Formula, System, Method, Remark, Result
dried a-SiO2 slab with a free OH coverage of 1.4 nm⁻² and strained Si exposed at the surface, "C atom (bonded to 3 H and O) of intact adsorbed Hf(MeCp)2Me(OMe), adsorbed at an areal density of 0.69/nm²", HSE06 ΔSCF on r2SCAN+rVV10 geometries, "not checked against measurements; one small patch, and a learned potential made the glass; the surface is metastable, as it has a lower form", core-level C 1s binding-energy shift (relative to C bonded to 3 H and O in gaseous Hf(MeCp)2Me(OMe)) 0.25 eV
bare RuAl(110), "C atom (bonded to 3 C, and to Ru of the surface) of intact adsorbed Ru(EtCp)2, coverage 1.00 per nm²", PBEsol ΔSCF on r2SCAN+rVV10 geometries, "not checked against measurements; partly dissociated, with a bond stretched by over 18%; at best metastable, as a reacted form is lower", "core-level C 1s binding-energy shift (relative to C bonded to 3 C and Ru in gaseous Ru(EtCp)2, after adding the adsorbate-free surface's work function) -0.81 eV"
clean Ir(111) surface, "C atom (bonded to O and 2 C) of intact adsorbed acetone, adsorbed at an areal density of 0.98/nm²", PBEsol ΔSCF on r2SCAN+rVV10 geometries, not checked against measurements, "core-level C 1s binding-energy shift (relative to C bonded to O and 2 C in gaseous acetone, after adding the adsorbate-free surface's work function) -2.09 eV"
polar-face SiO2/4H-SiC interface model 3, C atom (bonded to 1 F at 1.43 Å and 3 Si at 1.89 to 1.91 Å; bonded to the added F; 0.7 Å into the 4H-SiC from the interface at the C face (000-1) of 4H-SiC) at a C dangling bond (backed by three Si) with added F (charge 0; at the interface at the C face (000-1) of 4H-SiC) in a stack, HSE06 ΔSCF, atoms' shifts narrowly missed their lab check; one small model of the interface, ΔBE(C 1s) vs. the interior average of defect-free 4H-SiC 2.19 eV
clean Ru(0001) surface, "C atom (bonded to 3 H and Si; one of 3 alike) of intact adsorbed SiMe3(NEt2), adsorbed at an areal density of 0.99/nm²", PBEsol ΔSCF on r2SCAN+rVV10 geometries, "not checked against measurements; the hole is probably overscreened in this small cell; a charge-transfer final state, so the main line may lie higher", "core-level C 1s binding-energy shift (relative to C bonded to 3 H and Si in gaseous SiMe3(NEt2), after adding the adsorbate-free surface's work function) 0.57 eV"
Mo(110) with one threefold-site O atom per two top-layer Mo atoms (2×1 periodicity), "C atom (in CO; bonded to O, and to 3 Mo of the surface) of reacted tricarbonyl(2,3-dimethylbutadiene)ruthenium (split into C8H10O2Ru (on Mo and O) and CO (on Mo)), adsorbed at an areal density of 0.89/nm²", PBEsol ΔSCF on r2SCAN+rVV10 geometries, not checked against measurements; other products may be lower, C 1s core-level shift (work function of the adsorbate-free surface added) with respect to C bound to O and Ru in gaseous Ru(dmbd)(CO)3 -2.41 eV
clean a-InGaZnO4 slab, "C atom (in C2H5; bonded to 3 H and C) of reacted GaEt3 (split into C4H10Ga (on O) and C2H5 (on Ga)), adsorbed at an areal density of 0.86/nm²", r2SCAN ΔSCF on r2SCAN+rVV10 geometries, "not checked against measurements; one small patch, and a learned potential made the glass; other products may be lower", BE(C 1s) − BE(C 1s of C bonded to 3 H and C in gaseous GaEt3) -0.21 eV; initial-state part of the C 1s shift (relative to C bonded to 3 H and C in gaseous GaEt3) 0.90 eV; final-state (screening) part of the C 1s shift (relative to C bonded to 3 H and C in gaseous GaEt3) -1.11 eV
hydroxylated α-Al2O3(0001) (15.3 bridging OH/nm²), "C atom (in C5HF6O2, which has no bond to the surface; bonded to H and 2 C) of reacted hexafluoroacetylacetone (enol) (split into C5HF6O2 (with no bond to the surface) and H (on O)), adsorbed at an areal density of 0.73/nm²", HSE06 ΔSCF on r2SCAN+rVV10 geometries, not checked against measurements; other products may be lower, C 1s binding energy shift vs. C bound to H and 2 C in gaseous hexafluoroacetylacetone -2.90 eV
amorphous HfO2 with 6.7 OH per nm², "C atom (bonded to 2 H, C and I) of intact adsorbed EtI, coverage 0.84 per nm²", r2SCAN ΔSCF on r2SCAN+rVV10 geometries, "not checked against measurements; one small patch, and a learned potential made the glass", "core-level C 1s binding-energy shift (relative to C bonded to 2 H, C and I in gaseous EtI) -1.33 eV; initial-state part of the C 1s shift (relative to C bonded to 2 H, C and I in gaseous EtI) -0.05 eV; final-state (screening) part of the C 1s shift (relative to C bonded to 2 H, C and I in gaseous EtI) -1.28 eV"
β-Si3N4(0001) surface with 6.0 NH2 and 6.0 NH groups per nm², "C atom (bonded to H and 2 C) of intact adsorbed hexafluoroacetylacetone (enol), adsorbed at an areal density of 0.67/nm²", r2SCAN ΔSCF on r2SCAN+rVV10 geometries, "not checked against measurements; at best metastable, as a reacted form is lower", C 1s binding energy shift vs. C bound to H and 2 C in gaseous hexafluoroacetylacetone -4.05 eV; initial-state part of the C 1s shift (relative to C bonded to H and 2 C in gaseous Hhfac) -2.84 eV; final-state (screening) part of the C 1s shift (relative to C bonded to H and 2 C in gaseous Hhfac) -1.21 eV
clean NiAl(110), "C atom (bonded to 2 H and 2 C) of intact adsorbed CpH, adsorbed at an areal density of 1.08/nm²", PBEsol ΔSCF on r2SCAN+rVV10 geometries, not checked against measurements, "core-level C 1s binding-energy shift (relative to C bonded to 2 H and 2 C in gaseous CpH, after adding the adsorbate-free surface's work function) -1.27 eV"
4H-SiC, "H–C complex (H_i–C_Si), 4H polytype, charge +1, on the Si site with 4 C at 1.88 to 1.89 Å, atom: C with 3 C at 1.53 to 1.54 Å, part of the defect", PBEsol ΔSCF on r2SCAN geometries, "such values missed their lab check; less sure, as charge may have moved towards the hole", C 1s XPS chemical shift vs. the mean of all carbon sites in the defect-free crystal 3.51 eV